Calculated properties

Calculations on the etch step (*N)SiF3 + HF(g) + HF(g) → *NH + HF(g) + SiF4(g) (HF breaking the last Si-N back bond, with a second HF as the proton's relay; once the site has reacted with 2 HF; the site also has a dative bond to *NH2) on non-crystalline Si3N4 with surface concentrations [NH2] = 4.3 nm⁻² and [NH] = 4.3 nm⁻² (silicon atom with starting bonds of 1.61, 1.61 and 1.63 Å to fluorine and 1.73 and 2.15 Å to nitrogen, losing the 1.73 Å bond, 1.16 nm² simulation cell) with r²SCAN+rVV10 (remark: not checked against measurements; one patch of a glass that a learned potential made; one site of one small amorphous model; the surface is metastable, as it has a lower form) yield an energy of co-adsorption of both molecules prior to reaction (exothermic negative) of -1.49 eV. With r2SCAN, we obtain for the O-site F dopant in amorphous InGaZnO (In/Ga/Zn = 3/1/1) (at an O position whose bonds to In were 2.10, 2.18, 2.23 and 2.40 Å long before the defect was created) (remark: a learned potential made the glass; not checked against measurements; one site in one model; includes a lasting rearrangement of the glass) a Fermi level, counted upwards from the conduction band minimum, at which the ion takes two electrons and parts into a neutral O vacancy and a distant ion (charge +1) of 1.21 eV.